First-principles data

Task: estimate the optB88-vdW result for Y₃Cu₄As₄ (Immm, no. 71).
Answer: density of states within about 0.4 eV of the Fermi level 0.410 states/eV per atom

Task: estimate the DFT (PBEsol) result for VWB₄ (Pmma, no. 51).
Answer: density of states within about 0.4 eV of the Fermi level 0.449 states/eV per atom, shear modulus (Hill average) 191.4 GPa, Young's modulus (Hill average) 478.9 GPa, Poisson's ratio (Hill average) 0.251, longitudinal speed of sound in a polycrystal 7.836 km/s and transverse speed of sound in a polycrystal 4.519 km/s

Task: estimate the r2SCAN meta-GGA result for ordered Ta₀.₅Nb₀.₅Ir₅ (C2/m, no. 12).
Answer: density of states within about 0.4 eV of the Fermi level 0.633 states/eV per atom, shear modulus (Hill average) 213.4 GPa, Young's modulus (Hill average) 531.4 GPa, Poisson's ratio (Hill average) 0.245, longitudinal speed of sound in a polycrystal 5.521 km/s and transverse speed of sound in a polycrystal 3.208 km/s

Q: What does r2SCAN+rVV10 give for CoPd2NiSi4 (Pm)?
A: The density of states within about 0.4 eV of the Fermi level is 0.268 states/eV per atom.

Q: What does HSE06 hybrid DFT give for ordered Be₂Hf₀.₂₅Ti₀.₇₅ (Fmmm, no. 69)?
A: The density of states within about 0.4 eV of the Fermi level is 0.435 states/eV per atom.

Task: estimate the PBEsol+SOC result for PdPt₃Sn₈ (Pm3̄m, no. 221) (remark: doubtful).
Answer: density of states within about 0.4 eV of the Fermi level 0.420 states/eV per atom

Q: What does optB86b-vdW give for MoFeGa (Imm2, no. 44) (up-up-down spin configuration)?
A: The density of states within about 0.4 eV of the Fermi level is 0.734 states/eV per atom, the largest spin moment on one atom is 0.000 μB and the energy relative to the parallel start is 0.000 meV per Fe atom.

Q: What does r2SCAN meta-GGA give for TaCo₈ (I4/mmm, no. 139) (ISPIN = 1)?
A: The density of states within about 0.4 eV of the Fermi level is 1.764 states/eV per atom.

Q: What does AM05 give for SnGeGa4Se8 (R3m)?
A: The density of states within about 0.4 eV of the Fermi level is 0.364 states/eV per atom.

Q: What does DFT (PBEsol) give for Ni₁₂In₂AlGa (I4/mmm, no. 139) (under biaxial strain of -2.4% in the (001) plane, other dimensions fixed)?
A: The density of states within about 0.4 eV of the Fermi level is 0.996 states/eV per atom, the spin polarisation near the Fermi level is -23.14 %, the largest spin moment on one atom is 0.300 μB, the energy relative to the unstrained cell is 19.09 meV/atom and the mean in-plane stress, positive in tension is -11.17 GPa.

Q: What does r2SCAN meta-GGA give for Sc₆AsP₂Sb₃ (C2/m, no. 12) (-1% isotropic strain within the (010) plane)?
A: The density of states within about 0.4 eV of the Fermi level is 0.192 states/eV per atom, the energy relative to the unstrained cell is 2.359 meV/atom and the mean in-plane stress, positive in tension is -1.690 GPa.

Q: What does mBEEF give for CrCu3 (I4/mmm)?
A: The density of states within about 0.4 eV of the Fermi level is 0.268 states/eV per atom and the largest spin moment on one atom is 3.657 μB.

Q: What does r2SCAN meta-GGA give for Co₄CuSe₈ (F4̄3m, no. 216) (+1% isotropic strain within the (111) plane)?
A: The density of states within about 0.4 eV of the Fermi level is 0.516 states/eV per atom, the energy relative to the unstrained cell is 0.984 meV/atom and the mean in-plane stress, positive in tension is 1.004 GPa.

Q: What does DFT (PBEsol) give for TaNb₂Mo₃ (I4/mmm, no. 139) (ordered, space group I4/mmm, 67% unlike pairs)?
A: The density of states within about 0.4 eV of the Fermi level is 0.689 states/eV per atom, the shear modulus (Hill average) is 86.04 GPa, the Young's modulus (Hill average) is 230.3 GPa, the highest zone-centre vibration of the computed cell is 254.2 cm⁻¹, the energy relative to the P4/mmm order is 0.664 meV/atom and the Poisson's ratio (Hill average) is 0.338.

Task: estimate the DFT (PBEsol) result for TaRhGa (Pnma).
Answer: density of states within about 0.4 eV of the Fermi level 0.595 states/eV per atom, shear modulus (Hill average) 58.74 GPa, Young's modulus (Hill average) 159.2 GPa, Poisson's ratio (Hill average) 0.355, longitudinal speed of sound in a polycrystal 4.509 km/s and transverse speed of sound in a polycrystal 2.137 km/s

Task: estimate the DFT (PBEsol) result for Mg₆ZnAl (Cmmm, no. 65) (P4/mmm ordering).
Answer: density of states within about 0.4 eV of the Fermi level 0.394 states/eV per atom